DFT results

At the transition-state theory on HSE06-D3(BJ)//r2SCAN+rVV10 level, the etch step (*O)3Si(OH) + HCl(g) → (*O)2SiCl(OH) + *OH (HCl breaking the Si-O back bond) on a-SiO2 with a free-OH surface coverage of 1.4 groups/nm² (Si site with initial Si-O bond lengths of 1.62, 1.64, 1.64 and 1.66 Å, cleavage of the 1.66 Å bond, 1.45 nm² surface cell) (remark: r2SCAN+rVV10 missed its lab check on barriers; one patch of a glass that a learned potential made; one site of one small amorphous model; other bonds change too; the surface is metastable, as it has a lower form) shows a log10 of the rate of crossing the barrier in s⁻¹ (from the gas at 1 Torr, per free site, 25 °C) of -11.8, a log10 of the rate of crossing the barrier in s⁻¹ (from the gas at 1 Torr, per free site, 250 °C) of -5.9, a log10 of the rate of crossing the barrier in s⁻¹ (from the gas at 1 Torr, per free site, 600 °C) of -2.7, a log10 of the rate constant of crossing the barrier in s⁻¹ (from the adsorbed state, 25 °C) of -9.3, a log10 of the rate constant of crossing the barrier in s⁻¹ (from the adsorbed state, 250 °C) of -0.1 and a log10 of the rate constant of crossing the barrier in s⁻¹ (from the adsorbed state, 600 °C) of 4.7. According to transition-state theory on ωB97M-V//r2SCAN+rVV10 with a CCSD(T) cluster correction, the reaction GeH4(g) + H* → GeH3* + H2(g) (exchange with a surface group; the molecule's Ge atom gives one of its own H atoms to the leaving group, and takes the surface's) at a surface Si atom on H-covered Si0.5Ge0.5(001)-2×1, strained to the lattice of Si (−2.0%) (2.36 nm² cell) (remark: not checked against measurements; a lower path may exist; one random arrangement of the alloy) has a log10 of the rate of crossing the barrier in s⁻¹ (from the gas at 1 Torr, per free site, 400 °C) of -9.9, a log10 of the rate of crossing the barrier in s⁻¹ (from the gas at 1 Torr, per free site, 600 °C) of -6.4, a log10 of the rate of crossing the barrier in s⁻¹ (from the gas at 1 Torr, per free site, 800 °C) of -4.2, a log10 of the rate of crossing the barrier in s⁻¹ (from the gas at 1 Torr, per free site, 1000 °C) of -2.6, a log10 of the rate constant of crossing the barrier in s⁻¹ (from the adsorbed state, 400 °C) of -2.6 and a log10 of the rate constant of crossing the barrier in s⁻¹ (from the adsorbed state, 600 °C) of 1.1. At the transition-state theory on HSE06-D3(BJ)//r2SCAN+rVV10 with a CCSD(T) cluster correction level, the etch step (*Si)Si(OH)3 + HF(g) → *SiH + SiF(OH)3(g) (HF breaking the last Si-Si back bond) on Si(111) with a monolayer of H (one on each outermost Si atom) (simulation box with 1.15 nm² in-plane area) (remark: r2SCAN+rVV10 missed its lab check on barriers) shows a log10 of the rate of crossing the barrier in s⁻¹ (from the gas at 1 Torr, per free site, 25 °C) of -21.0, a log10 of the rate of crossing the barrier in s⁻¹ (from the gas at 1 Torr, per free site, 250 °C) of -11.2, a log10 of the rate of crossing the barrier in s⁻¹ (from the gas at 1 Torr, per free site, 600 °C) of -5.9, a log10 of the rate constant of crossing the barrier in s⁻¹ (from the adsorbed state, 25 °C) of -18.0, a log10 of the rate constant of crossing the barrier in s⁻¹ (from the adsorbed state, 250 °C) of -5.1 and a log10 of the rate constant of crossing the barrier in s⁻¹ (from the adsorbed state, 600 °C) of 1.8. According to transition-state theory on RPBE//r2SCAN+rVV10, the reaction Si2H6(g) → SiH3* + SiH3* (dissociative adsorption; the two halves go to the two atoms of one dimer) at whichever two nearby dimer atoms give the lowest path (bare Ge and bare Ge) on clean Ge(001)-2×1 with −1.5% in-plane biaxial strain (slab model with a 2.48 nm² lateral cell) (remark: r2SCAN+rVV10 missed its lab check on barriers) has a log10 of the rate of crossing the barrier in s⁻¹ (from the gas at 1 Torr, per free site, 300 °C) of -8.5, a log10 of the rate of crossing the barrier in s⁻¹ (from the gas at 1 Torr, per free site, 400 °C) of -7.0 and a log10 of the rate of crossing the barrier in s⁻¹ (from the gas at 1 Torr, per free site, 500 °C) of -5.8.